Calculated properties

DFT (PBEsol) run on SrPb2Bi in P4/mmm, -0.8% biaxial strain in the (110) plane finished: a-axis length = 4.891 Å, cell parameter along the c axis = 5.066 Å, D_calc = 9.745 g/cm³, ⟨dNN⟩ = 3.433 Å, shortest bond length from Sr to its first coordination sphere = 3.433 Å, maximum first-shell Sr–neighbour separation r_max = 3.521 Å
DFT (r2SCAN) run on Ga7P3As2Sb2 in R3m finished: a-axis length = 4.037 Å, cell parameter along the c axis = 69.35 Å, D_calc = 4.958 g/cm³, ⟨dNN⟩ = 2.433 Å, shortest bond length from As to its first coordination sphere = 2.453 Å, maximum first-shell As–neighbour separation r_max = 2.467 Å